Simulation summary

Q: What does r2SCAN+rVV10 give for Mg₂RhGa intermetallic (Fm3̄m)?
A: The calculated density is 5.82 g/cm³, the E_compound − E_competing phases is 172 meV/atom, the atomization energy per atom is 3.44 eV/atom and the N(E_F) is 0.37 per eV per atom.

Q: What does DFT (r2SCAN) give for a (31̄2̄1) slab of ordered OsGe₀.₂₅Si₀.₇₅ (R3) (remark: may be polar)?
A: The E_surf is 2.3 J m⁻².

Q: What does DFT (r2SCAN) give for a (100) slab of iron cobalt silicide (Fe₂CoSi₃) (Cmmm)?
A: The work function Φ is 4.8 eV.

Task: estimate the hybrid DFT (HSE06) result for pyrochlore bismuth pyrostannate.
Answer: cell volume per atom 14 Å^3/atom